compound, symmetry, functional, daylight through a 10 nm film [%], width of hyperbolic range [eV], mean interband ε2 from 800 to 2500 nm
CuAuTe2, I-42d, r2SCAN+rVV10, 82, 0.00, 16
orthorhombic Ag₂SF, "Imma, no. 74", r²SCAN, 72, 0.16, 14
Ag3Sc2SnSe6, C2/m, r²SCAN, 48, 0.13, 4.0
hexagonal Ba₄RhAuZn₂, "P-6m2, no. 187", r2SCAN+rVV10, 40, 0.00, 29
monoclinic Ag₅TeO₄, "C2/m, no. 12", r²SCAN, 69, 0.95, 5.2
CaAgBi2, P4/nmm, r2SCAN+rVV10, 58, 0.00, 44
rhombohedral Ca₃Y₃MgTe₈, "R-3m, no. 166", r2SCAN+rVV10, 81, 0.00, 0.36
orthorhombic SrCaAg₂, "Amm2, no. 38", r²SCAN, 43, 0.00, 27